Task: estimate the ωB97X-D3(BJ) result for gaseous TiF4(NMe3)⁺ (doublet, in loosely held pieces, cation of: tetrafluoro(trimethylamine)titanium).
Answer: Ti-F distance (min.) 1.726 Å and distance between Ti and N 3.639 Å

Task: estimate the ωB97M-V//ωB97X-D3(BJ) result for the gas-phase dissociative ionization e⁻ + InMe2(O2CH) → InMe2⁺ + O2CH + 2 e⁻ (remark: not checked against measurements).
Answer: reaction threshold energy from thermochemistry at 0 K 10.55 eV

Q: What does r2SCAN give for cubic intermetallic IrAl (Pm-3m, cubic)?
A: The Bader charge of Ir (on the site beside 8 Al and 6 Ir) is -2.24 e and the Bader charge of Al (on the site beside 8 Ir and 6 Al) is 2.24 e.

Q: What does r2SCAN+rVV10//rev-vdW-DF2 give for a cyclo[C(CH$_{2}$CH$_{3}$)CH$_{2}$CH$_{2}$CH$_{2}$CH$_{2}$] adsorbate on CsCl-type RuSi(110), Ru/Si-terminated (remark: the same calculation in rev-vdW-DF2 missed its lab check)?
A: The formation energy with CH$_{4}$(g) and H$_{2}$(g) as reference states is 5.46 eV.

Task: estimate the ωB97M-V without VV10//ωB97X-D3(BJ) result for gaseous CH3CO (name: acetyl radical) (remark: not checked against measurements).
Answer: α$_{iso}$ (static, electronic) 4.53 Å3

Q: What does transition-state theory on optB88-vdW//r2SCAN+rVV10 give for the reaction OH* + EtOH → OEt* + H2O (EtOH = ethanol) on TiN(111), with a full layer of O in the places of the next N, and H on one O in three (0.93 nm² cell, gas at 10 Pa) (remark: r2SCAN+rVV10 missed its lab check on sticking probabilities)?
A: The Arrhenius activation energy of the reaction from the adsorbed state at 250 °C is 2.30 eV, the decadic logarithm of the rate coefficient in s⁻¹ for reaction out of the adsorbed state at 250 °C is -10.0, the decadic logarithm of the reverse reaction rate constant, k in s⁻¹, at 250 °C is -11.6 and the log10 of the reactive sticking coefficient at 250 °C is -19.6.

Task: estimate the r2SCAN+rVV10 result for h-BN-like Ga$_{0.75}$Sc$_{0.25}$N with 4.17% In substitution on the cation sublattice, layers constrained to be planar (relaxed lattice parameters and positions (zero stress), one Ga$_{34}$Sc$_{12}$In$_{2}$N$_{48}$ SQS, no configurational averaging).
Answer: unit-cell volume per cation site 23.40 Å3 and c/a axial ratio 1.339

Q: What does transition-state theory on PBEsol with r2SCAN+rVV10's prefactor give for a single Cu adatom on the Cu_0.75Si_0.25 surface alloy on Cu(111) (alloyed in the top layer only) (remark: not checked against measurements; the added element's arrangement is assumed)?
A: The jump rate per path along the easiest diffusion direction at 25 °C is 3.6e+08 s⁻¹, the jump rate per path along the easiest diffusion direction at 100 °C is 2.1e+09 s⁻¹, the jump rate per path along the easiest diffusion direction at 250 °C is 1.6e+10 s⁻¹ and the jump rate per path along the easiest diffusion direction at 400 °C is 5e+10 s⁻¹.

Task: estimate the r2SCAN+rVV10 result for the band of the symmetric Si-Cl stretch of Cl bonded to Si (mixed with the motion of the slab's own bonds; skeletal bend at Si bonded to three Cl and O; one mode per cell) at the reacting site before the step O-H* + O-SiCl3* → (O)2SiCl2* + HCl (earlier: SiCl4 binds at O-H and loses Cl as HCl) on a-SiO$_{2}$ with 4.1 surface OH sites per nm² (1.5 nm² surface cell) (remark: such values missed their lab check in r2SCAN+rVV10; one small patch, and a learned potential made the glass; less sure, as it couples to atoms that were held).
Answer: harmonic vibrational wavenumber ν̃ 458 cm-1 and vibrational wavenumber in the harmonic approximation with hydrogen exchanged for deuterium 457 cm-1

Task: estimate the HSE06 on r2SCAN geometries result for an O atom (bonded to 4 In; 2.52 Å from the defect) at an O vacancy (charge 0; the missing O was bonded to 2 In, 1 Ga and 1 Zn; nearest metals Ga at 1.7 Å, In at 2.1 Å, In at 2.4 Å, Zn at 2.7 Å and Zn at 2.9 Å) in In-Ga-Zn oxide (amorphous, 2:1:3 metal atomic ratio) (remark: such values missed their lab check; a learned potential made the glass; it may ionize in a larger cell).
Answer: oxygen-17 quadrupolar coupling C_Q -3.62 MHz

Q: What does HSE06 give for substitutional F on the O site ($\mathrm{F_{O}}$) in monoclinic HfO$_{2}$ (global-minimum configuration found for each charge state) (remark: not checked against measurements)?
A: The lowest diagonal component of the elastic dipole tensor in its principal axes, for charge state -1 and a Fermi level at the valence band edge (positive if it swells the crystal) is -0.7 eV, the middle of the three eigenvalues of the elastic dipole P, charge state q = -1, Fermi level pinned at the VBM, P > 0 for expansion is 3.6 eV and the most positive principal value of the elastic dipole tensor for charge state -1, Fermi level pinned at the VBM (positive for an expansive defect) is 10.5 eV.

Task: estimate the rev-vdW-DF2 result for substitutional Ge at a site 2.2 Å below the Ir(111) surface.
Answer: height h of Ge above the top atoms of the bare surface -2.16 Å, Ge offset from the lattice site 0.03 Å, nearest-neighbor Ge–Ir distance 2.66 Å, Bader charge of the germanium atom 0.78 e and maximum displacement of the host atoms 0.02 Å

Q: What does PBE0-D3(BJ) on r2SCAN+rVV10 geometries give for one Xe atom in amorphous silicon oxycarbide with 9% C and no H (modelled as Si42C10O64) (at one cell's lowest site, centred 3.43 Å from the nearest atom of the undisturbed glass, closest contact Xe to O 3.47 Å) (remark: not checked against measurements; the glass is a bond-switching model)?
A: The insertion energy (from the gas phase, negative when bound) is -0.43 eV.

Q: What does ωB97M-V//ωB97X-D3(BJ) give for the formation of the AsO⁺/I⁻ ion pair in electron collisions with free AsOI molecules (remark: not checked against measurements)?
A: The reaction threshold energy from thermochemistry at 0 K is 7.46 eV.

Q: What does transition-state theory on r2SCAN+rVV10 give for tetrakis(dimethylamido)hafnium adsorbed on a full inhibitor layer of aniline (bound by aniline + OH* → C6H6N* + H2O; 4.2 per nm²) on Cu$_{2}$O(100) with a bridging OH density of 5.6 nm⁻², as a model of the native oxide on Cu (surface cell area 1.43 nm²) (remark: not checked against measurements; with estimated vibrations)?
A: The Arrhenius activation energy of molecular desorption at 250 °C is 0.63 eV, the log10 of the desorption prefactor of the molecularly adsorbed species in s⁻¹ at 250 °C is 19.1, the log10 k$_{des}$ (k$_{des}$ in s⁻¹) for desorption of the intact molecule at 150 °C is 11.5 and the log10 k$_{des}$ (k$_{des}$ in s⁻¹) for desorption of the intact molecule at 250 °C is 13.0.

Q: What does r2SCAN give for nitrogen incorporated in place of oxygen in an amorphous Ga-Zn-O network (Ga-to-Zn ratio of 1 to 2) (charge +1, as N bonded to an O, with O bonded to Zn at 1.99 Å, Ga at 2.02 Å, and N bonded to Ga at 1.92 Å, Ga at 1.92 Å, Zn at 1.94 Å) (remark: a learned potential made the glass)?
A: The r(O–N) is 1.504 Å, the highest harmonic frequency from a partial Hessian of the defect atoms only is 818 cm-1, the net charge on that O (Bader partitioning) is -0.88 e and the net charge on that N (Bader partitioning) is -0.92 e.

Q: What does r2SCAN with semicore states give for an O atom (bonded to 2 In and 1 Ga at 1.83 to 2.17 Å) in indium gallium oxide (amorphous, 3 In per 1 Ga) (undefected host, quenched structure no. 1) (remark: such values missed their lab check; a learned potential made the glass)?
A: The oxygen-17 quadrupolar coupling C_Q is 5.03 MHz.

Q: What does r2SCAN give for an O atom (bonded to 1 Ga and 2 Zn; 3.29 Å from the defect) at an O vacancy holding one H (charge +1; as H on metal; the missing O was bonded to 1 In and 3 Zn; nearest metals Zn at 1.9 Å, In at 1.9 Å, Zn at 2.0 Å, Zn at 3.1 Å and Zn at 3.2 Å) in amorphous InGaZnO4 of low density (4.75 g/cm³) (remark: not checked against measurements; a learned potential made the glass; without the cell's charged background, about 0.2 eV higher per unit of positive charge; with the core hole its sign may differ)?
A: The O 1s binding energy shift without final-state effects, relative to the O average in the defect-free film is -0.08 eV and the initial-state O 1s core-level shift (CLS) from the same atom's binding energy in the pristine structure is 0.05 eV.

Task: estimate the ωB97M-V/SMD//B3LYP-D4 result for the sixth intermediate in the aqueous cleavage of the Si-N bond of Si(NHSiH3)2F-NHSiH3 (a cluster model of silicon nitride) by water (helped by H3PO4) (3 further explicit waters, etchant at 1 mol/L, associative path; at this point: adduct).
Answer: WBI of the Si–N bond to the leaving group 0.47, IAO partial charge of the central Si 1.80 e, IAO partial charge of the leaving nitrogen atom -0.94 e and WBI of the newly formed Si–O bond 0.71

Task: estimate the r2SCAN+rVV10 result for the reaction Si-CH3 + H2S → Si-SH + CH4 of one molecule with one Si-CH3 bond in hydrogenated amorphous silicon carbonitride (SiCN:H) with 39% H (modelled as Si36N22C28H54) (at one 1.88 Å bond picked for a low transition state, with the attacked Si bonded to 1 N and 3 C, and the leaving C to 3 H and 1 Si at angles of 106°, 112° and 116° to the bond, at the transition state) (remark: the glass is a bond-switching model).
Answer: imaginary-mode wavenumber with the rest of the host held rigid 210 cm-1, interatomic distance from the attacked Si center to the leaving-group C 2.35 Å, r(Si_attacked–S_molecule) 3.49 Å, d(S_molecule–H_transferred) 2.06 Å and distance between the leaving C and the transferred H 1.18 Å

Q: What does optB88-vdW//rev-vdW-DF2 give for the reaction 2 Ru(EtCp)2(g) + 3 SiH4(g) → Ru2Si3(s) + 8/3 cyclo[C(CHCH3)CHCHCHCH](g) + 8/3 C2H4(g) + 4 CH4(g) (remark: this method missed its lab check, putting depositions too far uphill)?
A: The electronic energy change of the reaction, ΔE is -3.26 eV, the reaction free energy at 200 °C with each gas at 1 bar is -6.36 eV, the reaction free energy at 300 °C with each gas at 1 bar is -7.09 eV and the reaction free energy at 400 °C with each gas at 1 bar is -7.80 eV.

Task: estimate the r2SCAN+rVV10 result for h-BN-like AlN with 4.17% B substitution on the cation sublattice, layers constrained to be planar (on a wurtzite-phase (0001) template at -3% epitaxial strain, single quasirandom Al$_{46}$B$_{2}$N$_{48}$ supercell).
Answer: Bader charge of Al (average) 2.52 e, Bader charge of B (average) 2.33 e and Bader charge of N (average) -2.51 e

Task: estimate the r2SCAN-D4//ωB97X-D3(BJ) result for the formation of the NbBr⁺/O⁻ ion pair in electron collisions with free NbOBr molecules (remark: not checked against measurements).
Answer: reaction threshold energy from thermochemistry at 0 K 13.26 eV

Task: estimate the ωB97M-V/SMD//B3LYP-D4 result for the Ge–O bond-breaking reaction in aqueous HF$_{2}$⁻ etching of SiGe oxide, modeled by the Ge(OH)$_{3}$-OSi(OH)$_{3}$ cluster (3 extra explicit H2O, [etchant] = 1 M, associative pathway) (remark: this method missed its lab check).
Answer: overall free-energy barrier ΔG‡ (25 °C, largest climb from the reactants or any earlier minimum, even an off-pathway one) 30.4 kJ/mol, log10 of the Eyring rate constant per bond (s⁻¹) at 25 °C and 1 M etchant 7.5 and log_10 of the per-bond second-order Eyring rate constant (M⁻¹ s⁻¹) at 25 °C in the dilute limit 9.8